Sr + W system (two neutral atoms in free space), lowest electronic state found, relative to the separate atoms by scalar-relativistic CCSD(T) (remark: not checked against measurements; lacks spin-orbit coupling, which matters here) → energy relative to the separated atoms at R = 1.1 Å 145.0 eV, energy relative to the separated atoms at R = 1.2 Å 93.81 eV, energy relative to the separated atoms at R = 1.3 Å 61.54 eV, energy relative to the separated atoms at R = 1.4 Å 40.42 eV, energy relative to the separated atoms at R = 1.5 Å 26.14 eV, energy relative to the separated atoms at R = 1.6 Å 16.77 eV
Se + Cs system (two neutral atoms in free space), lowest electronic state found, relative to the separate atoms by scalar-relativistic Hartree-Fock (remark: not checked against measurements) → energy relative to the separated atoms at R = 0.7 Å 929.4 eV, energy relative to the separated atoms at R = 0.8 Å 567.6 eV, energy relative to the separated atoms at R = 0.9 Å 358.3 eV, energy relative to the separated atoms at R = 1 Å 236.5 eV, energy relative to the separated atoms at R = 1.1 Å 161.4 eV, energy relative to the separated atoms at R = 1.2 Å 112.0 eV
Mo + Cd system (two neutral atoms in free space), lowest electronic state found, relative to the separate atoms by scalar-relativistic CCSD(T) (remark: not checked against measurements) → energy relative to the separated atoms at R = 2.6 Å -0.028 eV, energy relative to the separated atoms at R = 2.8 Å -0.232 eV
Ca + Pd system (two neutral atoms in free space), lowest electronic state found, relative to the separate atoms by scalar-relativistic PBE0 (remark: not checked against measurements) → energy relative to the separated atoms at R = 1.2 Å 44.75 eV, energy relative to the separated atoms at R = 1.3 Å 27.53 eV, energy relative to the separated atoms at R = 1.4 Å 16.44 eV, energy relative to the separated atoms at R = 1.5 Å 9.357 eV, energy relative to the separated atoms at R = 1.6 Å 4.872 eV, energy relative to the separated atoms at R = 1.8 Å 0.296 eV
Cl + Cs system (two neutral atoms in free space), lowest electronic state found, relative to the separate atoms by scalar-relativistic CCSD(T) (remark: not checked against measurements) → energy relative to the separated atoms at R = 0.9 Å 260.3 eV, energy relative to the separated atoms at R = 1 Å 180.2 eV, energy relative to the separated atoms at R = 1.1 Å 125.6 eV, energy relative to the separated atoms at R = 1.2 Å 86.91 eV, energy relative to the separated atoms at R = 1.3 Å 59.27 eV, energy relative to the separated atoms at R = 1.4 Å 40.42 eV
Zr + Ta system (two neutral atoms in free space), lowest electronic state found, relative to the separate atoms by scalar-relativistic Hartree-Fock (remark: not checked against measurements; lacks spin-orbit coupling, which matters here) → energy relative to the separated atoms at R = 1.1 Å 140.1 eV, energy relative to the separated atoms at R = 1.2 Å 88.92 eV, energy relative to the separated atoms at R = 1.3 Å 56.33 eV, energy relative to the separated atoms at R = 1.4 Å 35.57 eV, energy relative to the separated atoms at R = 1.5 Å 22.26 eV, energy relative to the separated atoms at R = 1.6 Å 13.48 eV
Br + Au system (two neutral atoms in free space), lowest electronic state found, relative to the separate atoms by scalar-relativistic ωB97M-V (remark: not checked against measurements) → energy relative to the separated atoms at R = 1.4 Å 34.40 eV, energy relative to the separated atoms at R = 1.5 Å 20.85 eV, energy relative to the separated atoms at R = 1.6 Å 12.01 eV, energy relative to the separated atoms at R = 1.8 Å 2.560 eV, energy relative to the separated atoms at R = 2 Å -1.229 eV, energy relative to the separated atoms at R = 2.2 Å -2.503 eV
Fe + Os system (two neutral atoms in free space), lowest electronic state found, relative to the separate atoms by scalar-relativistic ωB97M-V (remark: not checked against measurements) → energy relative to the separated atoms at R = 0.3 Å 10788.5 eV, energy relative to the separated atoms at R = 0.35 Å 7139.9 eV, energy relative to the separated atoms at R = 0.4 Å 4824.9 eV, energy relative to the separated atoms at R = 0.45 Å 3365.8 eV, energy relative to the separated atoms at R = 0.5 Å 2414.5 eV, energy relative to the separated atoms at R = 0.6 Å 1301.9 eV